Computed values

* In1 Sb1 Sn2 in #122: r²SCAN+rVV10 visible light transmission (VLT) at 10 nm film thickness 26 %, negative of the ratio of the real to the imaginary part of the permittivity at 633 nm 0.00, reflectivity at 633 nm 44 %, polarised reflectance contrast ΔR at 633 nm 0 points, red-green coordinate a* minus yellow-blue coordinate b* 0.0
* Al1 S1 in #12: hybrid DFT (HSE06) calculated VBM–CBM gap 2.25 eV